Calculated properties

Rb2P2S6 (space group Immm), p-type conduction by r2SCAN + SOC → Seebeck coefficient at 600 K and a carrier concentration of 1e+18 cm⁻³ 692 uV/K, Seebeck coefficient at 600 K and a carrier concentration of 1e+19 cm⁻³ 493 uV/K, Seebeck coefficient at 600 K and a carrier concentration of 1e+20 cm⁻³ 296 uV/K, Seebeck coefficient at 600 K and a carrier concentration of 1e+21 cm⁻³ 108 uV/K
AgScSeS (space group R3m), p-type conduction by HSE06 + SOC → Seebeck coefficient at 600 K and a carrier concentration of 1e+18 cm⁻³ 506 uV/K, Seebeck coefficient at 600 K and a carrier concentration of 1e+19 cm⁻³ 312 uV/K, Seebeck coefficient at 600 K and a carrier concentration of 1e+20 cm⁻³ 154 uV/K, Seebeck coefficient at 600 K and a carrier concentration of 1e+21 cm⁻³ 79 uV/K
Zn4OF6 (space group P42/nmc), electron carriers by HSE06 + SOC → Seebeck coefficient at 600 K and a carrier concentration of 1e+18 cm⁻³ -468 uV/K, Seebeck coefficient at 600 K and a carrier concentration of 1e+19 cm⁻³ -273 uV/K, Seebeck coefficient at 600 K and a carrier concentration of 1e+20 cm⁻³ -106 uV/K
ZnInAlTeSe3 (space group P1), holes by HSE06 + SOC → Seebeck coefficient at 600 K and a carrier concentration of 1e+18 cm⁻³ 574 uV/K, Seebeck coefficient at 600 K and a carrier concentration of 1e+19 cm⁻³ 379 uV/K, Seebeck coefficient at 600 K and a carrier concentration of 1e+20 cm⁻³ 206 uV/K, Seebeck coefficient at 600 K and a carrier concentration of 1e+21 cm⁻³ 92 uV/K
ordered ZnTe0.5Se0.5 (space group Cm), p-type conduction by HSE06 + SOC → Seebeck coefficient at 600 K and a carrier concentration of 1e+18 cm⁻³ 533 uV/K, Seebeck coefficient at 600 K and a carrier concentration of 1e+19 cm⁻³ 340 uV/K, Seebeck coefficient at 600 K and a carrier concentration of 1e+20 cm⁻³ 177 uV/K, Seebeck coefficient at 600 K and a carrier concentration of 1e+21 cm⁻³ 68 uV/K
HT-TiPtGe (space group Pnma), electron carriers by HSE06 + SOC → Seebeck coefficient at 600 K and a carrier concentration of 1e+18 cm⁻³ 5 uV/K, Seebeck coefficient at 600 K and a carrier concentration of 1e+19 cm⁻³ 2 uV/K, Seebeck coefficient at 600 K and a carrier concentration of 1e+20 cm⁻³ -23 uV/K, Seebeck coefficient at 600 K and a carrier concentration of 1e+21 cm⁻³ -55 uV/K
Hf2Pd2AlBi (space group I-42d), p-type conduction by r2SCAN + SOC (remark: The undoped crystal's own electrons and holes change the coefficient by 10 μV/K or more up to 10¹⁹ per cm³ at 600 K and up to 10²⁰ at 900 K, and the second set's often at heavier doping and lower temperature too. Those values, of which some even have their sign reversed, hang on the gap, and on giving electrons and holes the same relaxation time. HSE06 gives these bands a gap of 0.56 eV) → Seebeck coefficient at 600 K and a carrier concentration of 1e+18 cm⁻³ 51 uV/K, Seebeck coefficient at 600 K and a carrier concentration of 1e+19 cm⁻³ 452 uV/K, Seebeck coefficient at 600 K and a carrier concentration of 1e+20 cm⁻³ 307 uV/K, Seebeck coefficient at 600 K and a carrier concentration of 1e+21 cm⁻³ 125 uV/K
LiMoS2 (space group P-1), p-type conduction by r2SCAN + SOC (remark: The undoped crystal's own electrons and holes change the coefficient by 10 μV/K or more up to 10¹⁹ per cm³ at 900 K, and the second set's often at heavier doping and lower temperature too. Those values hang on the gap, and on giving electrons and holes the same relaxation time. r2SCAN usually makes a gap too narrow. HSE06 gives these bands a gap of 1.59 eV) → Seebeck coefficient at 600 K and a carrier concentration of 1e+18 cm⁻³ 790 uV/K, Seebeck coefficient at 600 K and a carrier concentration of 1e+19 cm⁻³ 592 uV/K, Seebeck coefficient at 600 K and a carrier concentration of 1e+20 cm⁻³ 394 uV/K, Seebeck coefficient at 600 K and a carrier concentration of 1e+21 cm⁻³ 193 uV/K